| compound | case | theory | remark | result |
|---|---|---|---|---|
| a-SiO₂ with a surface OH coverage of 4.1 per nm² | reaction [C5H9O2]* + Mo(CO)6 → [C5H9O2]Mo(CO)5* + CO at a full inhibitor layer of pivalic acid (bound by tBuCOOH + OH* → C5H9O2* + H2O; 2.8 per nm²), less one molecule per cell,, 1.45 nm² cell, gas at 10 Pa | transition-state theory on optB88-vdW//r²SCAN+rVV10 | not checked against measurements; an unconfirmed saddle; one patch of a glass that a learned potential made; the separated products may be too high; the slab has a lower form; with estimated vibrations | log10 of the net rate per site in s⁻¹, ignoring competing reactions (150 °C) -5.8; log10 of the net rate per site in s⁻¹, ignoring competing reactions (250 °C) -4.7; log10 of the net rate per site in s⁻¹, ignoring competing reactions (350 °C) -3.9 |
| amorphous TiO2 with 4.1 OH per nm² | reaction pyridine → C5H5N(H)* (in which the surface's O-H bond parts, with what it took from the surface in brackets), 1.46 nm² cell, gas at 10 Pa | transition-state theory on optB88-vdW//r²SCAN+rVV10 | r2SCAN+rVV10 missed its lab check on sticking probabilities; no saddle was found; one patch of a glass that a learned potential made; the product can fall back, so it assumes a further step that takes 1 s | log10 of the net rate per site in s⁻¹, ignoring competing reactions (150 °C) 4.3; log10 of the net rate per site in s⁻¹, ignoring competing reactions (250 °C) 1.5; log10 of the net rate per site in s⁻¹, ignoring competing reactions (350 °C) -0.8; log10 of the net rate per site in s⁻¹, ignoring competing reactions (450 °C) -2.4 |
| clean (0001) surface of ruthenium | reaction Ru(tmm)(CO)3 → Ru(tmm)(CO)2* + CO* (Ru(tmm)(CO)3 = tricarbonyl(trimethylenemethane)ruthenium) at a full inhibitor layer of isopropanol (bound by iPrOH → C3H7O* + ½ H2; 3.8 per nm²), 1.57 nm² cell, gas at 10 Pa | transition-state theory on optB88-vdW//r²SCAN+rVV10 | not checked against measurements; from a constrained structure, not a true saddle; the inhibitors move aside, over an unknown barrier; the rate leaves out the wait in a deeper state, so may be far too fast; the top may be a constrained point on the way into the layer; with estimated vibrations | log10 of the net rate per site in s⁻¹, ignoring competing reactions (150 °C) -11.1; log10 of the net rate per site in s⁻¹, ignoring competing reactions (250 °C) -9.2; log10 of the net rate per site in s⁻¹, ignoring competing reactions (350 °C) -7.8 |
| bare W(110) | reaction PhPO3H2 → C6H6O3P* + H* (by O-H scission; PhPO3H2 = phenylphosphonic acid), 1.13 nm² cell, gas at 10 Pa | transition-state theory on rev-vdW-DF2//r²SCAN+rVV10 | this method missed its lab check on sticking probabilities | log10 of the net rate per site in s⁻¹, ignoring competing reactions (150 °C) 4.3; log10 of the net rate per site in s⁻¹, ignoring competing reactions (250 °C) 4.3; log10 of the net rate per site in s⁻¹, ignoring competing reactions (350 °C) 4.2; log10 of the net rate per site in s⁻¹, ignoring competing reactions (450 °C) 4.2 |
| a-HfO₂ with a surface OH coverage of 6.7 per nm² | reaction [C4H10O3P]H* + MoCl5 → [C4H10O3P]MoCl4* + HCl at a full inhibitor layer of butylphosphonic acid (bound by BuPO3H2 + OH* → PC4H10O3* + H2O; 3.3 per nm²), 1.19 nm² cell, gas at 10 Pa | transition-state theory on rev-vdW-DF2//r²SCAN+rVV10 | not checked against measurements; an unconfirmed saddle; one patch of a glass that a learned potential made; the separated products may be too high; with estimated vibrations | log10 of the net rate per site in s⁻¹, ignoring competing reactions (250 °C) -4.3; log10 of the net rate per site in s⁻¹, ignoring competing reactions (400 °C) -3.4; log10 of the net rate per site in s⁻¹, ignoring competing reactions (550 °C) -2.9 |
| β-Si₃N₄(0001) surface with OH and NH densities of 6.0 and 6.0 nm⁻², respectively | reaction N-H* + Hf(OtBu)4 → N-Hf(OtBu)3* + tBuOH (Hf(OtBu)4 = tetrakis(tert-butoxo)hafnium), 1.50 nm² cell, gas at 10 Pa | transition-state theory on rev-vdW-DF2//r²SCAN+rVV10 | this method missed its lab check on sticking probabilities; a higher saddle may lie on the way; the slab has a lower form; with estimated vibrations | log10 of the net rate per site in s⁻¹, ignoring competing reactions (150 °C) -16.8; log10 of the net rate per site in s⁻¹, ignoring competing reactions (250 °C) -14.9; log10 of the net rate per site in s⁻¹, ignoring competing reactions (350 °C) -13.6; log10 of the net rate per site in s⁻¹, ignoring competing reactions (450 °C) -12.6 |
| a-Al₂O₃ with a surface OH coverage of 7.2 per nm² | reaction O-H* + MoO2Cl2 → O-MoO2Cl* + HCl at a full inhibitor layer of ethanol (bound by EtOH + OH* → C2H5O* + H2O; 5.4 per nm²), less one molecule per cell,, 1.11 nm² cell, gas at 10 Pa | transition-state theory on r²SCAN+rVV10 | not checked against measurements; one patch of a glass that a learned potential made; the slab has a lower form; with estimated vibrations | log10 of the net rate per site in s⁻¹, ignoring competing reactions (250 °C) 2.9; log10 of the net rate per site in s⁻¹, ignoring competing reactions (400 °C) 2.0; log10 of the net rate per site in s⁻¹, ignoring competing reactions (550 °C) 1.4 |
| clean (111) surface of copper | reaction Hf(NMe2)4 → Hf(NMe2)3* + NMe2* (Hf(NMe2)4 = tetrakis(dimethylamido)hafnium) at a full inhibitor layer of 2,2,6,6-tetramethyl-3,5-heptanedione (enol) (bound by Hthd → C11H19O2* + ½ H2; 1.3 per nm²), 1.48 nm² cell, gas at 10 Pa | transition-state theory on r²SCAN+rVV10 | not checked against measurements; no saddle was found; the inhibitors move aside, over an unknown barrier; the product can fall back, so it assumes a further step that takes 1 s; the products lie above the transition state; with estimated vibrations | log10 of the net rate per site in s⁻¹, ignoring competing reactions (150 °C) -23.4; log10 of the net rate per site in s⁻¹, ignoring competing reactions (250 °C) -22.4; log10 of the net rate per site in s⁻¹, ignoring competing reactions (350 °C) -21.8 |
| clean TiN (100) facet | reaction [C5H4N]* + Mo(NtBu)2(NMe2)2 → NMe2* + [C5H4N]Mo(NtBu)2(NMe2)* (Mo(NtBu)2(NMe2)2 = bis(tert-butylimido)bis(dimethylamido)molybdenum) at a full inhibitor layer of pyridine (bound by pyridine → C5H4N* + ½ H2; 4.5 per nm²), 1.78 nm² cell, gas at 10 Pa | transition-state theory on rev-vdW-DF2//r²SCAN+rVV10 | not checked against measurements; from a constrained structure, not a true saddle; the final products' energy is unknown; with estimated vibrations | log10 of the net rate per site in s⁻¹, ignoring competing reactions (150 °C) -65.2; log10 of the net rate per site in s⁻¹, ignoring competing reactions (250 °C) -54.1; log10 of the net rate per site in s⁻¹, ignoring competing reactions (350 °C) -46.6 |
| clean (110) surface of molybdenum | reaction MoO2(acac)2 → MoO(acac)2* + O* (MoO2(acac)2 = bis(acetylacetonato)dioxomolybdenum) at a full inhibitor layer of acetic acid (bound by AcOH → C2H3O* + O* + ½ H2; 3.9 per nm²), 1.54 nm² cell, gas at 10 Pa | transition-state theory on r²SCAN+rVV10 | not checked against measurements; other bonds change too; the product can fall back, so it assumes a further step that takes 1 s; with estimated vibrations | log10 of the net rate per site in s⁻¹, ignoring competing reactions (150 °C) 2.1; log10 of the net rate per site in s⁻¹, ignoring competing reactions (250 °C) 1.7; log10 of the net rate per site in s⁻¹, ignoring competing reactions (350 °C) 1.4 |